CrRu5 (space group P-62m, #189) was studied in BLYP, where its density of electronic states g(E) within roughly 0.4 eV on either side of the Fermi level equals 0.947 states/eV per atom. Neutral V(N) (next to 3 Mo and 3 Nb) in ZrNb2MoN4 (space group P3m1, #156) (32-atom supercell) was studied in AM05, where its density of electronic states g(E) within roughly 0.4 eV on either side of the Fermi level equals 0.436 states/eV per atom. Within r2SCAN, Sc3Pd2Al4 (space group P-6, #174) is found to have a density of electronic states g(E) within roughly 0.4 eV on either side of the Fermi level of 0.399 states/eV per atom. Fe2Co5Ni4Pd (space group C2/m, #12) was studied in PBEsol, where its density of electronic states g(E) within roughly 0.4 eV on either side of the Fermi level equals 1.014 states/eV per atom, its spin polarisation in the vicinity of the Fermi level equals -59.61 %, its highest spin moment of any atom equals 2.747 μB and its ΔH_mix relative to Fe2Co5Ni5 (C2/m) and Fe2Co5Pd5 (C2/m) equals 8.734 meV/atom. Within r2SCAN, Cu2Fe3Al3 (space group Immm, #71) (remark: doubtful: it relaxed to a cell whose proportions differ from the given one's by over 8%) is found to have a density of electronic states g(E) within roughly 0.4 eV on either side of the Fermi level of 0.475 states/eV per atom, a spin polarisation in the vicinity of the Fermi level of -15.17 % and a highest spin moment of any atom of 2.419 μB. CSnPb2 (space group Pmn21, #31) was studied in PBEsol, where its density of electronic states g(E) within roughly 0.4 eV on either side of the Fermi level equals 0.420 states/eV per atom. Within r2SCAN, neutral Ti(Al) (next to 5 Al, 8 Co and 1 Ti) in TiCo5Al4 (space group P4/mmm, #123) (40-atom supercell) (remark: doubtful: the cells may be in different spin or electronic states, so their differences needn't come from the stated change) is found to have a density of electronic states g(E) within roughly 0.4 eV on either side of the Fermi level of 0.369 states/eV per atom, a total magnetization of the cell of 5.528 μB and a highest spin moment of any atom of 0.816 μB. Within r2SCAN, neutral V(Pt) (site 3 of 4) in Pt4S2Se5Te (space group P3m1, #156) (36-atom supercell) is found to have a density of electronic states g(E) within roughly 0.4 eV on either side of the Fermi level of 0.315 states/eV per atom.